First-principles data

c-silicon, Ge_Si-Zn_Si pair, charge +1, spin 3/2, about C3v symmetry, nucleus: Si with 4 Si at 2.36 Å, 6.01 Å from the atom with the most spin, mean of 3 alike by PBEsol on HSE06 geometries (remark: the ground state is unsure; probably depends on the cell's size; sensitive to the k-mesh) -> net spin on the atom (in its Voronoi cell) 0.031 electrons